Calculated properties

Calculations on Ru(CO)5/RuSi(110) (CsCl-type, Ru/Si-terminated) with r2SCAN+rVV10//rev-vdW-DF2 (remark: the same calculation in rev-vdW-DF2 missed its lab check on binding energies) yield a harmonic free energy of adsorption at 10 Pa (200 °C) of -0.79 eV, a harmonic free energy of adsorption at 10 Pa (300 °C) of -0.51 eV and a harmonic free energy of adsorption at 10 Pa (400 °C) of -0.22 eV.
Calculations on MoF3 on Si-terminated Mo3Si(110) with r2SCAN+rVV10//rev-vdW-DF2 (remark: the same calculation in rev-vdW-DF2 missed its lab check on binding energies) yield a harmonic free energy of adsorption at 10 Pa (200 °C) of -2.22 eV, a harmonic free energy of adsorption at 10 Pa (300 °C) of -1.94 eV and a harmonic free energy of adsorption at 10 Pa (400 °C) of -1.66 eV.
Calculations on CH3CCH(ads) on PtSi(011) (b < a < c setting) with outermost Si layer with rev-vdW-DF2 (remark: this method missed its lab check on binding energies) yield a harmonic free energy of adsorption at 10 Pa (200 °C) of -0.92 eV, a harmonic free energy of adsorption at 10 Pa (300 °C) of -0.66 eV and a harmonic free energy of adsorption at 10 Pa (400 °C) of -0.40 eV.
Calculations on SiF2/MoSi2(10-11) (hexagonal phase, Si termination) with rev-vdW-DF2 (remark: this method missed its lab check on binding energies) yield a harmonic free energy of adsorption at 10 Pa (200 °C) of -0.84 eV, a harmonic free energy of adsorption at 10 Pa (300 °C) of -0.58 eV and a harmonic free energy of adsorption at 10 Pa (400 °C) of -0.33 eV.
Calculations on Ru(C6H6)(chd) adsorbed on Ru(10-15) (chd: 1,3-cyclohexadiene) with optB88-vdW//rev-vdW-DF2 (remark: the same calculation in rev-vdW-DF2 missed its lab check on binding energies; some starts fell apart, so it may be short-lived) yield a harmonic free energy of adsorption at 10 Pa (200 °C) of -2.49 eV, a harmonic free energy of adsorption at 10 Pa (300 °C) of -2.19 eV and a harmonic free energy of adsorption at 10 Pa (400 °C) of -1.90 eV.
Calculations on MoOF_ads on molybdenum (321) with rev-vdW-DF2 (remark: this method missed its lab check on binding energies) yield a harmonic free energy of adsorption at 10 Pa (200 °C) of -4.98 eV, a harmonic free energy of adsorption at 10 Pa (300 °C) of -4.68 eV and a harmonic free energy of adsorption at 10 Pa (400 °C) of -4.39 eV.
Calculations on Mo/N-terminated β-Mo2N(001) with adsorbed C2H4 with RPBE//rev-vdW-DF2 (remark: the same calculation in rev-vdW-DF2 missed its lab check on binding energies) yield a harmonic free energy of adsorption at 10 Pa (200 °C) of 0.65 eV, a harmonic free energy of adsorption at 10 Pa (300 °C) of 0.90 eV and a harmonic free energy of adsorption at 10 Pa (400 °C) of 1.15 eV.
Calculations on surface-bound Al(N(CH3)2)Cl2 on IrAl (110), Al/Ir-terminated with optB88-vdW//rev-vdW-DF2 (remark: the same calculation in rev-vdW-DF2 missed its lab check on binding energies) yield a harmonic free energy of adsorption at 10 Pa (200 °C) of -1.17 eV, a harmonic free energy of adsorption at 10 Pa (300 °C) of -0.88 eV and a harmonic free energy of adsorption at 10 Pa (400 °C) of -0.59 eV.
With r2SCAN+rVV10//rev-vdW-DF2, we obtain for cyclo[CH(SiH3)CHCHCHCH] on the (111) face of C54 TiSi2, Si-terminated (remark: the same calculation in rev-vdW-DF2 missed its lab check on binding energies; some starts fell apart, so it may be short-lived) a harmonic free energy of adsorption at 10 Pa (200 °C) of 0.60 eV, a harmonic free energy of adsorption at 10 Pa (300 °C) of 0.86 eV and a harmonic free energy of adsorption at 10 Pa (400 °C) of 1.11 eV.
Calculations on Ir(EtCp)(CO)2 adsorbed on Ir(111) with RPBE//rev-vdW-DF2 (remark: the same calculation in rev-vdW-DF2 missed its lab check on binding energies) yield a harmonic free energy of adsorption at 10 Pa (200 °C) of 0.39 eV, a harmonic free energy of adsorption at 10 Pa (300 °C) of 0.71 eV and a harmonic free energy of adsorption at 10 Pa (400 °C) of 1.02 eV.
Calculations on HF on Si-terminated Mo5Si3(110) with RPBE//rev-vdW-DF2 (remark: the same calculation in rev-vdW-DF2 missed its lab check on binding energies) yield a harmonic free energy of adsorption at 10 Pa (200 °C) of 0.86 eV, a harmonic free energy of adsorption at 10 Pa (300 °C) of 1.04 eV and a harmonic free energy of adsorption at 10 Pa (400 °C) of 1.22 eV.
Calculations on Si-terminated HfSi(210) (lattice constants b < c < a) with adsorbed SiHCl3 with rev-vdW-DF2 (remark: this method missed its lab check on binding energies; some starts fell apart, so it may be short-lived) yield a harmonic free energy of adsorption at 10 Pa (200 °C) of -0.47 eV, a harmonic free energy of adsorption at 10 Pa (300 °C) of -0.22 eV and a harmonic free energy of adsorption at 10 Pa (400 °C) of 0.03 eV.
With r2SCAN+rVV10//rev-vdW-DF2, we obtain for surface-bound Al(CH3CH(CH2)CH3)Cl2 on Al3Sc (111), Al/Sc-terminated (remark: the same calculation in rev-vdW-DF2 missed its lab check on binding energies) a harmonic free energy of adsorption at 10 Pa (200 °C) of -0.60 eV, a harmonic free energy of adsorption at 10 Pa (300 °C) of -0.32 eV and a harmonic free energy of adsorption at 10 Pa (400 °C) of -0.05 eV.
Calculations on AlBrCl2 on Al-terminated Al3Ti(110) with RPBE//rev-vdW-DF2 (remark: the same calculation in rev-vdW-DF2 missed its lab check on binding energies) yield a harmonic free energy of adsorption at 10 Pa (200 °C) of 0.08 eV, a harmonic free energy of adsorption at 10 Pa (300 °C) of 0.35 eV and a harmonic free energy of adsorption at 10 Pa (400 °C) of 0.60 eV.
Calculations on TaCl4 on Si-terminated TaSi2(10-12) with optB88-vdW//rev-vdW-DF2 (remark: the same calculation in rev-vdW-DF2 missed its lab check on binding energies; some starts fell apart, so it may be short-lived) yield a harmonic free energy of adsorption at 10 Pa (200 °C) of -0.94 eV, a harmonic free energy of adsorption at 10 Pa (300 °C) of -0.64 eV and a harmonic free energy of adsorption at 10 Pa (400 °C) of -0.36 eV.
Calculations on SiO on Si-terminated NbSi2(10-12) with r2SCAN+rVV10//rev-vdW-DF2 (remark: the same calculation in rev-vdW-DF2 missed its lab check on binding energies) yield a harmonic free energy of adsorption at 10 Pa (200 °C) of -1.79 eV, a harmonic free energy of adsorption at 10 Pa (300 °C) of -1.54 eV and a harmonic free energy of adsorption at 10 Pa (400 °C) of -1.29 eV.